DFT results

α-quartz SiO2 (P3221), interstitial Na, in the growth that favours it most, with chemical potentials relative to the elements of -0.95 eV for Na; r2SCAN with HSE06 band edges + a polaron self-interaction correction (remark: a lower state may be missing; not checked against measurements); formation energy with Fermi level at valence band top (charge 0): 2.50 eV
the aqueous equilibrium [Ge(HO2)(OH)5]²⁻ + H2O2 ⇌ [Ge(HO2)2(OH)4]²⁻ + H2O, ligand, in any protonation state: peroxide; LC-ωPBE-D3(BJ)/SMD//B3LYP-D4 with no outer waters (remark: not checked against measurements, and ωB97M-V/SMD's mean absolute error on binding constants is 8.1 log units); log10 of the equilibrium constant at 25 °C: 3.1
monoclinic hafnium oxide, chromium incorporated on the hafnium sublattice, +1 charge state, S = 1/2, symmetry close to C1; PBEsol on HSE06 geometries; net spin on all the Cr atoms: 1.04 electrons; net spin on all the Hf atoms: 0.02 electrons; net spin on all the O atoms: -0.06 electrons
gaseous Ga(O)H, name: hydridooxogallium; binary-encounter-Bethe (BEB) theory on Hartree-Fock orbitals with an ωB97M-V threshold (remark: not checked against measurements); electron-impact ionization rate coefficient (Maxwellian electrons, kT = 2 eV): 1.9e-16 m³/s; electron-impact ionization rate coefficient (Maxwellian electrons, kT = 3 eV): 1.4e-15 m³/s; electron-impact ionization rate coefficient (Maxwellian electrons, kT = 5 eV): 8.3e-15 m³/s; electron-impact ionization rate coefficient (Maxwellian electrons, kT = 10 eV): 3.9e-14 m³/s
amorphous InGaZnO4, O atom (bonded to 1 In and 2 Ga; 2.50 Å from the defect) at interstitial H (charge +1; as a hydroxyl; nearest metals Zn at 2.2 Å, In at 2.5 Å, In at 2.6 Å, Ga at 2.6 Å and In at 2.7 Å); HSE06 on r2SCAN geometries (remark: such values missed their lab check; a learned potential made the glass); quadrupole coupling C_Q of ¹⁷O: 5.15 MHz
surface-bound CH3NCH2 on silicon-terminated CoSi2(111); r2SCAN+rVV10//rev-vdW-DF2 (remark: the same calculation in rev-vdW-DF2 missed its lab check on binding energies); harmonic free energy of adsorption at 10 Pa (200 °C): -0.36 eV; harmonic free energy of adsorption at 10 Pa (300 °C): -0.07 eV; harmonic free energy of adsorption at 10 Pa (400 °C): 0.21 eV
bond scission in adsorbed CH3NCH yielding CH3NC* + H* on the Si/Ti-terminated (131) plane of the C54 polymorph of TiSi2 (Miller indices for a < b < c); harmonic transition-state theory on RPBE//rev-vdW-DF2; log10 of the forward rate constant in s⁻¹ (200 °C): 7.9; log10 of the forward rate constant in s⁻¹ (300 °C): 9.0; log10 of the forward rate constant in s⁻¹ (400 °C): 9.8; log10 of the backward rate constant in s⁻¹ (300 °C, per site at unit coverages): 10.4
silicon-I, interstitial chromium next to substitutional boron, charge 0, spin 5/2, about C3v symmetry, nucleus: Cr with 1 B at 2.25 Å and 9 Si at 2.47 to 2.79 Å, part of the defect and with the most spin; PBEsol on HSE06 geometries (remark: transition-metal guests' couplings missed their lab check; the orbital term is left out, and may be large); isotropic ⁵³Cr hyperfine coupling a: 12.7 MHz; axial ⁵³Cr hyperfine coupling b (A∥ = a + 2b): 0.33 MHz
aqueous-phase complexation reaction WO2(OH)2(H2O)2 + C6H6O3 ⇌ WO2(C6H5O3)(OH)(H2O) + 2 H2O, ligand, in any protonation state: maltolate; r2SCAN-D4/SMD//B3LYP-D4 with 12 explicit outer waters (remark: not checked against measurements, and ωB97M-V/SMD's mean absolute error on binding constants is 1.8 log units); log10 of the equilibrium constant at 25 °C: 7.3
atomic hydrogen adsorbed on the silicon-terminated (111) surface of NiSi2, most favorable site, 2.0 H atoms nm⁻²; rev-vdW-DF2; vibrational frequency of H in the fixed host (lowest of three modes): 518 cm⁻¹; vibrational frequency of H in the fixed host (middle of three modes): 531 cm⁻¹; vibrational frequency of H in the fixed host (highest of three modes): 2029 cm⁻¹
the aqueous cleavage of the Sn-O bond of Sn(OH)3-OIn(OH)2(H2O) (a cluster model of an oxide of In, Ga, Zn or Sn, such as IGZO or ITO) by HF, 3 further explicit waters, etchant at 1 mol/L, a path on which the metal first binds the new group; r2SCAN-D4/SMD//B3LYP-D4 (remark: this method missed its lab check; includes the metal's uptake of water; the metal may hold too few waters; forms with a further bridge, which can be much lower, were left out); Gibbs energy of the reactant complex relative to the separated reactants (25 °C): -91.9 kJ/mol; Gibbs energy of the first transition state relative to the separated reactants (Sn-F forms, 25 °C): -75.2 kJ/mol; Gibbs energy of the intermediate relative to the separated reactants (with the bond whole and a new group other than water on the metal, 25 °C): -134.2 kJ/mol; Gibbs energy of the second transition state relative to the separated reactants (Sn-O breaks, 25 °C): -81.4 kJ/mol; Gibbs energy of the product complex relative to the separated reactants (25 °C): -85.5 kJ/mol
one Co atom on free-standing nanoporous graphene with a H-terminated one-ring pore (6 C atoms removed, 6 rim atoms each bonded to one H), at the highest point of the minimum-energy path through the sheet; r2SCAN+rVV10; deformation energy of the sheet: 1.19 eV
intermediate species in the vapor-phase oxidative addition Ni(CO)3 + SiH4 → NiH(SiH3)(CO)3, singlet state, after bond formation but before bond cleavage; PBE0-D3(BJ)//ωB97X-D3(BJ) (remark: not checked against measurements); enthalpy at 298 K relative to the separated reactants: -34.4 kJ/mol
gas-phase reaction Ge(dmamp)2 + NH3 → Ge(NH2)(dmamp) + Hdmamp, dmamp: 1-dimethylamino-2-methyl-2-propoxo; transition-state theory on PBE0-D3(BJ) (remark: not checked against measurements; the barrier from the reactants' complex may be much higher); log10 of the rate per molecule in s⁻¹ under 100 Pa of the co-reactant (200 °C): -6.3; log10 of the rate per molecule in s⁻¹ under 100 Pa of the co-reactant (300 °C): -4.8; log10 of the rate per molecule in s⁻¹ under 100 Pa of the co-reactant (400 °C): -3.7
gas-phase reaction Ag(tfac) → Ag + tfac, tfac: trifluoroacetylacetonato; PBE0-D3(BJ) (remark: not checked against measurements); bond dissociation enthalpy at 298 K: 239.4 kJ/mol; reaction entropy at 298 K and 1 bar: 134 J/(mol K)
gas-phase dissociative electron attachment e⁻ + GeMe3(OAc) → GeMe2(OAc) + CH3⁻; r2SCAN-D4//ωB97X-D3(BJ) (remark: not checked against measurements); thermochemical threshold energy at 0 K: 3.33 eV